ordered ZrI0.5Br2.5 (space group No. 38), neutral I antisite on the Br site (site 2 of 3), relative to the pure elements, supercell of 32 atoms by HSE06+D3(BJ) (remark: doubtful: it includes the strain energy of another functional's geometry) -> formation energy 0.4 eV
Au10Zn2Bi (space group P-1), neutral Au vacancy (14-fold site), 26-atom cell, from the pure elements by hybrid DFT (HSE06) (remark: doubtful: it includes the strain energy of another functional's geometry) -> formation energy 0.4 eV
Mg6Sn5Bi (space group C2/m), neutral Mg vacancy (next to 2 Bi, 4 Mg and 6 Sn), 24-atom cell, from the pure elements by hybrid DFT (HSE06) (remark: doubtful: it includes the strain energy of another functional's geometry) -> formation energy 0.4 eV
Ta5NbN3 (space group R3), neutral N vacancy, 36-atom cell, from the pure elements by DFT (r2SCAN) -> formation energy 2.5 eV
La2ScZn (space group No. 99), neutral Zn vacancy, relative to the pure elements, supercell of 32 atoms by DFT (r2SCAN) -> formation energy 1.4 eV
Ti2TaRu6Al3 (space group P-3m1), neutral Ti-on-Al antisite (site 1 of 2), 36-atom cell, from the pure elements by DFT (r2SCAN) -> formation energy -0.2 eV
Pd5CuSe8 (space group No. 119), neutral C at an interstitial site, relative to the pure elements, supercell of 28 atoms by BEEF-vdW (remark: doubtful: it includes the strain energy of another functional's geometry) -> formation energy 3.3 eV
Mg7Zn (space group P-6m2), neutral Zn vacancy, 48-atom cell, Zn-rich by SevenNet-0 (machine-learned potential) -> formation energy 0.6 eV
SrIn5 (space group P6/mmm), neutral Sr vacancy, 36-atom cell, Sr-rich by DFT (PBEsol) (remark: doubtful) -> formation energy 2.2 eV
In2Al3P2As3 (space group No. 5), neutral native P interstitial, relative to the pure elements, supercell of 30 atoms by DFT-LDA (remark: doubtful: it includes the strain energy of another functional's geometry) -> formation energy 2.5 eV
Mg2Pt3Si (space group No. 166), neutral Mg vacancy, relative to the pure elements, supercell of 24 atoms by hybrid DFT (HSE06) (remark: doubtful: it includes the strain energy of another functional's geometry) -> formation energy 2.0 eV
ScMnAl (space group Imma), neutral Sc-on-Al antisite, 36-atom cell, from the pure elements by MACE-MPA-0 (machine-learned potential) -> formation energy 1.5 eV
YSc2InN (space group P4/mmm), neutral In vacancy, 30-atom cell, from the pure elements by hybrid DFT (HSE06) (remark: doubtful: it includes the strain energy of another functional's geometry) -> formation energy 4.1 eV
MgRh2Ni (space group No. 119), neutral Mg antisite on the Ni site, relative to the pure elements, supercell of 32 atoms by hybrid DFT (HSE06) (remark: doubtful: it includes the strain energy of another functional's geometry) -> formation energy -0.4 eV
Ga4NAs3 (space group No. 38), neutral native Ga interstitial, relative to the pure elements, supercell of 32 atoms by hybrid DFT (HSE06) (remark: doubtful: it includes the strain energy of another functional's geometry) -> formation energy 0.6 eV
YCu3Al2 (space group No. 63), neutral Cu antisite on the Al site, relative to the pure elements, supercell of 24 atoms by hybrid DFT (HSE06) (remark: doubtful: it includes the strain energy of another functional's geometry) -> formation energy 0.7 eV
BaPd3Ga4 (space group No. 123), neutral Ga vacancy, relative to the pure elements, supercell of 32 atoms by DFT (PBEsol) -> formation energy 1.5 eV
Ga4Al2P5As (space group No. 156), neutral Ga vacancy (site 1 of 4), relative to the pure elements, supercell of 36 atoms by DFT (r2SCAN) (remark: doubtful: the cells may be in different spin or electronic states, so their differences needn't come from the stated change) -> formation energy 4.8 eV
Sc6GeSe2S3 (space group C2/m), neutral Sc interstitial, 36-atom cell, from the pure elements by MACE-MPA-0 (machine-learned potential) -> formation energy 4.4 eV
In2GaAl3N6 (space group No. 6), neutral N vacancy (site 2 of 6), relative to the pure elements, supercell of 24 atoms by MACE-MPA-0 (machine-learned potential) -> formation energy 2.5 eV
Cs2AgCl7 (space group C2/m), neutral Cl vacancy (4-fold site), 30-atom cell, from the pure elements by DFT (r2SCAN) -> formation energy 1.1 eV
Nb2VSi2 (space group P4/mbm), neutral Si vacancy, 30-atom cell, from the pure elements by hybrid DFT (HSE06) (remark: doubtful: it includes the strain energy of another functional's geometry) -> formation energy 2.8 eV
La3ScSn12 (space group No. 123), neutral Sn vacancy (site 3 of 5), relative to the pure elements, supercell of 32 atoms by DFT (r2SCAN) -> formation energy 0.6 eV
Y8SiBi3Te4 (space group No. 166), neutral Y vacancy (next to 3 Bi and 3 Te), relative to the pure elements, supercell of 32 atoms by DFT (r2SCAN) -> formation energy 1.6 eV